formula; symmetry; case; method; formation enthalpy [eV]
trigonal ordered Cd0.5Zn0.5O; P3m1, trigonal; neutral vacant Cd site, 36-atom supercell, referenced to the pure elements; r²SCAN; 5.2